{"compound": "gaseous BiH2I", "method": "PBE0-D3(BJ)", "dipole moment [D]": 2.82, "energy of the highest-lying occupied molecular orbital [eV]": -7.18, "calculated HOMO–LUMO gap [eV]": 4.98, "ZPE [kJ mol⁻¹]": 33.8, "S⦵(298 K) [J/(mol K)]": 307, "harmonic vibrational frequency of the most intense IR band [1/cm]": 1826}
{"compound": "gaseous C13H36Si4 (SMILES C[Si](C)(C)C([Si](C)(C)C)([Si](C)(C)C)[Si](C)(C)C)", "system": "from the crystal with space group P213, 4 formula units per primitive cell", "method": "rev-vdW-DF2", "dipole moment μ [D]": 0.00, "lowest harmonic frequency [1/cm]": 108, "⟨Si–C⟩ [angstrom]": 1.900}
{"compound": "gaseous AlCl3(NH2Me)", "method": "PBE0-D3(BJ)", "dipole moment [D]": 6.37, "energy of the highest-lying occupied molecular orbital [eV]": -8.50, "calculated HOMO–LUMO gap [eV]": 7.57, "ZPE [kJ mol⁻¹]": 192.7, "S⦵(298 K) [J/(mol K)]": 399, "harmonic vibrational frequency of the most intense IR band [1/cm]": 566}
{"compound": "gaseous ZnMe(SH)", "method": "PBE0-D3(BJ)", "dipole moment [D]": 1.81, "energy of the highest-lying occupied molecular orbital [eV]": -7.16, "calculated HOMO–LUMO gap [eV]": 6.51, "ZPE [kJ mol⁻¹]": 115.9, "S⦵(298 K) [J/(mol K)]": 326, "harmonic vibrational frequency of the most intense IR band [1/cm]": 705}
{"compound": "gaseous Zr(C12H17)(C7H7) (C12H17 has SMILES C=C[CH-]C1=CCC2CC1C2(C)C, C7H7 has SMILES C1=CC=C[CH-]C=C1)", "system": "from the crystal with space group P212121, 4 formula units per primitive cell, an ordered model of a disordered crystal", "method": "rev-vdW-DF2", "dipole moment μ [D]": 2.37, "⟨Zr–C⟩ [angstrom]": 2.434}
{"compound": "gaseous WO2F2", "system": "name: difluorodioxotungsten", "method": "ωB97M-V without VV10//ωB97X-D3(BJ)", "μ [D]": 1.63}
{"compound": "an isolated pair of neutral Pt and Bi atoms", "system": "lowest electronic state found, positive if the Bi end is positive", "method": "scalar-relativistic r²SCAN", "electric dipole moment at an internuclear distance of 1 Å [D]": 2.36, "electric dipole moment at an internuclear distance of 1.1 Å [D]": 1.95, "electric dipole moment at an internuclear distance of 1.2 Å [D]": 1.55, "electric dipole moment at an internuclear distance of 1.3 Å [D]": 1.54, "electric dipole moment at an internuclear distance of 1.4 Å [D]": 1.34, "electric dipole moment at an internuclear distance of 1.5 Å [D]": 0.63}
{"compound": "gaseous c-C6H12", "system": "name: cyclohexane", "method": "ωB97M-V without VV10//ωB97X-D3(BJ)", "μ [D]": 0.00, "static isotropic electronic polarizability α_iso [Å3]": 10.7}
{"compound": "gaseous BF2Cl", "method": "PBE0-D3(BJ)", "dipole moment [D]": 0.27, "energy of the highest-lying occupied molecular orbital [eV]": -9.93, "calculated HOMO–LUMO gap [eV]": 9.64, "ZPE [kJ mol⁻¹]": 28.5, "S⦵(298 K) [J/(mol K)]": 276, "harmonic vibrational frequency of the most intense IR band [1/cm]": 1257}
{"compound": "gaseous TaI5", "method": "ωB97X-D3(BJ)", "dipole moment μ [D]": 0.01}
{"compound": "gaseous AsH(tBu)", "system": "name: (tert-butyl)hydridoarsenic", "method": "ωB97M-V without VV10//ωB97X-D3(BJ)", "μ [D]": 1.11}
{"compound": "gaseous Ga(iPr-amd)3", "system": "from the crystal with space group R3, 1 formula unit per primitive cell, hypothetical packing copied from the In analogue, an ordered model of a disordered crystal", "method": "rev-vdW-DF2", "dipole moment μ [D]": 0.14, "lowest harmonic frequency [1/cm]": 34, "⟨Ga–N⟩ [angstrom]": 2.105}
{"compound": "pair of neutral Ga and Se atoms in vacuum", "system": "lowest electronic state found, positive if the Se end is positive", "method": "scalar-relativistic r²SCAN", "electric dipole moment at an internuclear distance of 1.2 Å [D]": 0.20, "electric dipole moment at an internuclear distance of 1.3 Å [D]": -0.11, "electric dipole moment at an internuclear distance of 1.4 Å [D]": -0.43, "electric dipole moment at an internuclear distance of 1.5 Å [D]": -0.75, "electric dipole moment at an internuclear distance of 1.6 Å [D]": -1.07, "electric dipole moment at an internuclear distance of 1.8 Å [D]": -1.71}
{"compound": "pair of neutral Ru and In atoms in vacuum", "system": "lowest electronic state found, positive if the In end is positive", "method": "scalar-relativistic r²SCAN", "electric dipole moment at an internuclear distance of 1.4 Å [D]": -1.19, "electric dipole moment at an internuclear distance of 1.5 Å [D]": -1.26, "electric dipole moment at an internuclear distance of 1.6 Å [D]": -0.97, "electric dipole moment at an internuclear distance of 1.8 Å [D]": 0.31, "electric dipole moment at an internuclear distance of 2 Å [D]": 0.28, "electric dipole moment at an internuclear distance of 2.2 Å [D]": 0.34}
{"compound": "gaseous Hf(NHSiH2NHSiH2(cyclo[CHCHCHCHCH]))(CH3O)3", "method": "ωB97X-D3(BJ)", "dipole moment μ [D]": 0.57}
{"compound": "an isolated pair of neutral Sc and Zr atoms", "system": "lowest electronic state found, positive if the Zr end is positive", "method": "scalar-relativistic r²SCAN", "electric dipole moment at an internuclear distance of 2 Å [D]": -1.30, "electric dipole moment at an internuclear distance of 2.2 Å [D]": -0.18}
{"compound": "gaseous Ir(allyl)(cod)", "system": "cod: 1,5-cyclooctadiene", "method": "PBE0-D3(BJ)", "dipole moment [D]": 0.49, "energy of the highest-lying occupied molecular orbital [eV]": -5.84, "calculated HOMO–LUMO gap [eV]": 4.60, "ZPE [kJ mol⁻¹]": 664.8, "S⦵(298 K) [J/(mol K)]": 444, "harmonic vibrational frequency of the most intense IR band [1/cm]": 3016}
{"compound": "gaseous ZnBrI", "system": "name: bromoiodozinc", "method": "ωB97M-V without VV10//ωB97X-D3(BJ)", "μ [D]": 0.52}
{"compound": "gaseous TiCl2(OiPr)2", "method": "PBE0-D3(BJ)", "dipole moment [D]": 5.22, "energy of the highest-lying occupied molecular orbital [eV]": -8.41, "calculated HOMO–LUMO gap [eV]": 6.42, "ZPE [kJ mol⁻¹]": 524.3, "S⦵(298 K) [J/(mol K)]": 539, "harmonic vibrational frequency of the most intense IR band [1/cm]": 1159}
{"compound": "gaseous Al(N(CH3)2)2Cl", "method": "ωB97X-D3(BJ)", "dipole moment μ [D]": 2.26}
{"compound": "gaseous CuClBr", "system": "name: bromochlorocopper", "method": "ωB97M-V without VV10//ωB97X-D3(BJ)", "μ [D]": 0.75}
{"compound": "gaseous LaCl2(NEtMe)", "method": "PBE0-D3(BJ)", "dipole moment [D]": 4.11, "energy of the highest-lying occupied molecular orbital [eV]": -6.67, "calculated HOMO–LUMO gap [eV]": 4.73, "ZPE [kJ mol⁻¹]": 290.8, "S⦵(298 K) [J/(mol K)]": 453, "harmonic vibrational frequency of the most intense IR band [1/cm]": 2966}
{"compound": "gaseous InEt2", "system": "name: diethylindium", "method": "ωB97M-V without VV10//ωB97X-D3(BJ)", "μ [D]": 0.31}
{"compound": "gaseous GeH3(OtBu)", "system": "name: (tert-butoxy)germane", "method": "ωB97M-V without VV10//ωB97X-D3(BJ)", "μ [D]": 1.17}
{"compound": "gaseous TaH2F3", "system": "name: trifluorodihydridotantalum", "method": "ωB97M-V without VV10//ωB97X-D3(BJ)", "μ [D]": 0.04}
{"compound": "gaseous TaCl4(NMe2)", "method": "PBE0-D3(BJ)", "dipole moment [D]": 4.58, "energy of the highest-lying occupied molecular orbital [eV]": -8.09, "calculated HOMO–LUMO gap [eV]": 5.13, "ZPE [kJ mol⁻¹]": 229.5, "S⦵(298 K) [J/(mol K)]": 477, "harmonic vibrational frequency of the most intense IR band [1/cm]": 365}
{"compound": "pair of neutral Na and Zn atoms in vacuum", "system": "lowest electronic state found, positive if the Zn end is positive", "method": "scalar-relativistic r²SCAN", "electric dipole moment at an internuclear distance of 1.6 Å [D]": 0.71, "electric dipole moment at an internuclear distance of 1.8 Å [D]": 0.39, "electric dipole moment at an internuclear distance of 2 Å [D]": -0.01, "electric dipole moment at an internuclear distance of 2.2 Å [D]": -0.40, "electric dipole moment at an internuclear distance of 2.4 Å [D]": -0.71, "electric dipole moment at an internuclear distance of 2.6 Å [D]": -0.93}
{"compound": "gaseous PH3", "method": "PBE0-D3(BJ)", "dipole moment [D]": 0.63, "energy of the highest-lying occupied molecular orbital [eV]": -7.89, "calculated HOMO–LUMO gap [eV]": 7.65, "ZPE [kJ mol⁻¹]": 62.8, "S⦵(298 K) [J/(mol K)]": 210, "harmonic vibrational frequency of the most intense IR band [1/cm]": 2418}
{"compound": "gaseous Zn(OMe)2", "method": "PBE0-D3(BJ)", "dipole moment [D]": 1.25, "energy of the highest-lying occupied molecular orbital [eV]": -7.48, "calculated HOMO–LUMO gap [eV]": 6.46, "ZPE [kJ mol⁻¹]": 217.2, "S⦵(298 K) [J/(mol K)]": 368, "harmonic vibrational frequency of the most intense IR band [1/cm]": 1131}
{"compound": "gaseous Si(nPr)F3", "system": "name: trifluoro(propyl)silane", "method": "ωB97M-V without VV10//ωB97X-D3(BJ)", "μ [D]": 2.62}
{"compound": "pair of neutral Sb and Tl atoms in vacuum", "system": "lowest electronic state found, positive if the Tl end is positive", "method": "scalar-relativistic r²SCAN", "electric dipole moment at an internuclear distance of 0.4 Å [D]": -2.66, "electric dipole moment at an internuclear distance of 0.45 Å [D]": -0.01, "electric dipole moment at an internuclear distance of 0.5 Å [D]": 2.77, "electric dipole moment at an internuclear distance of 0.6 Å [D]": -0.52, "electric dipole moment at an internuclear distance of 0.7 Å [D]": -0.86, "electric dipole moment at an internuclear distance of 0.8 Å [D]": -0.13}
{"compound": "gaseous AlBr3(NHMe2)", "method": "PBE0-D3(BJ)", "dipole moment [D]": 6.42, "energy of the highest-lying occupied molecular orbital [eV]": -7.80, "calculated HOMO–LUMO gap [eV]": 7.05, "ZPE [kJ mol⁻¹]": 263.3, "S⦵(298 K) [J/(mol K)]": 448, "harmonic vibrational frequency of the most intense IR band [1/cm]": 463}